We ran DFT-r2SCAN on a sulfur-on-zinc antisite defect (S_{Zn}) in cubic ZnS (charge -1, C1 symmetry, local vibrational mode: the only one, mainly a stretch of S-S) (remark: may depend on the cell's size and k-points) and found that its ν_harm is 448 1/cm, its harmonic LVM frequency with the defect's S as S-34 instead of S-32 is 442 1/cm and its harmonic wavenumber (³⁴S in place of ³²S at an S 2.09 Å from the defect's S) is 441 cm-1.
We ran r2SCAN+rVV10 on the band of the scissor of BH2 bonded to Si (one mode per cell) at the reacting site after the step BH3(g) → BH2* + H* (at an adatom and the nearest rest atom (bare Si and bare Si)) on clean Si(111)-2×2 with adatoms (cell area 1.5 nm²) (remark: the product may have lower forms) and found that its ν̃_harm is 1126 1/cm and its harmonic wavenumber with deuterium substituted for hydrogen is 860 1/cm.
When a nitrogen–silicon defect pair (N_{O}–Si_{Ga}) in monoclinic InGaZnO4 [No. 10] (Ga and Zn ordered in rows, charge 0, C1 symmetry, local vibrational mode: the 3rd highest of 4, mainly a stretch of O-Si) is calculated with PBEsol at r2SCAN's lattice (remark: its lab check passed, but had no case like this), the ν_harm is 762 1/cm.
We ran DFT-PBEsol on the band of the antisymmetric C-H stretch of CH3 bonded to Si (4 modes per cell) at the reacting site after the step O-H* + SiMe3Cl → O-SiMe2Cl* + CH4 on low-cristobalite SiO2(101) (single-silanol coverage: 4.9 nm⁻²) (cell area 1.6 nm²) (remark: such values missed their lab check in r2SCAN+rVV10; the product may have lower forms) and found that its harmonic freq. (intensity-weighted avg.) is 3046 1/cm.
When a gain peak (mostly the Si-H stretch of SiH bonded to two C and Si) in the infrared difference spectrum (after less before, reacting groups only, field normal to the surface, 20 cm-1 line width) of the step C2H2(g) → C2H2* (at the two atoms of one dimer (bare Si and bare Si)) on otherwise H-covered 3C-SiC(001)-2×1 (cell area 1.5 nm²) is calculated with r2SCAN+rVV10 (remark: the product may have lower forms), the ν̃_harm is 2155 1/cm.
We ran r2SCAN+rVV10 on the band of the N-H stretch of hydrogen-bonded NH2 bonded to two Si (the lower in wavenumber of 2 such; one mode per cell) at the reacting site after the step N-H* + MoCl5 → N-MoCl4* + HCl on β-Si3N4(0001) with 6.0 NH2 and 6.0 NH per nm² (1.5 nm² cell) (remark: such values missed their lab check in r2SCAN+rVV10; the product may have lower forms) and found that its ν̃_harm is 2912 1/cm and its harmonic wavenumber with deuterium substituted for hydrogen is 2129 1/cm.
When a boron–vacancy defect pair (B_{Ga}–Va_{Ga}) in GaAs (charge -3, Cs symmetry, local vibrational mode: the 2nd highest of 3) is calculated with PBEsol at r2SCAN's lattice, the vibrational wavenumber in the harmonic approximation using a cell with 64 sites and a single k point is 477 1/cm.
We ran rev-vdW-DF2 on the band of the Ga-O stretch of OH bonded to Ga (the highest in wavenumber of 3 such; 4 modes per cell) on hydroxylated β-Ga2O3(010), with 5.8 terminal OH and 5.8 bridging OH per nm² (1.4 nm² cell) (remark: such values missed their lab check in r2SCAN+rVV10) and found that its harmonic freq. (intensity-weighted avg.) is 626 1/cm.